Simulation summary

According to r²SCAN, orthorhombic As1 Ru2 S1 [Pmm2] has a D(E) averaged from about 0.2 eV below to about 0.2 eV above E_F of 0.461 states/eV per atom and a mean Fermi speed of 3.942 10⁵ m/s.